Calculated properties

[DFT (PBEsol)] Ga₄NiRu₂Y (R3̄m, rhombohedral): frequency of the lowest Γ-point optical mode (negative values denote imaginary frequencies) = 89.43 cm-1
[PET-MAD-S 1.6 (machine-learned potential)] Ge₂Mg₂S₃Te (Cm, monoclinic): bulk elastic modulus = 47 GPa
[hybrid DFT (HSE06)] BiCd₂SbO₆ (R3̄, rhombohedral): formation energy from the elements = -1.25 eV atom⁻¹
[DFT-LDA] AlScO₃ (P6₃/mmc, hexagonal) (remark: doubtful: the cell is unstable against strain in DFT): C11 = 272.4 GPa, C12 = 283.5 GPa, C13 = 79.31 GPa, C33 = 320.3 GPa, C44 = 77.68 GPa
[MACE-MPA-0 (machine-learned potential)] YCo2Mg3 (P6/mmm): G_Hill = 33.12 GPa, E_Hill = 83.52 GPa, C11 = 88.01 GPa, C12 = 39.57 GPa, C13 = 40.45 GPa, C33 = 109.5 GPa
[DFT (r2SCAN)] AgV₇ (I4/mmm, tetragonal): near-Fermi-level density of states (DOS, window half-width ≈ 0.2 eV) = 1.006 states/eV per atom
[HSE12s] Pt₂VS₆ (P3̄m1, trigonal), at 2 GPa: calculated energy gap = 0.00 eV
[DFT-LDA] AlMgNO (Pmc2₁, orthorhombic) (remark: doubtful: it includes the strain energy of another functional's geometry): formation energy from the elements = -2.36 eV atom⁻¹